First-principles data

With r2SCAN, we obtain for Au$_{5}$Zn$_{4}$Bi (P4/mmm) a reflectance (450 nm) of 77 %, a reflectance (550 nm) of 76 %, a reflectance (633 nm) of 76 % and a reflectance (650 nm) of 75 %.
With r2SCAN, we obtain for PbSO4 (Pnma) a r2SCAN gap without the coupling of 4.93 eV.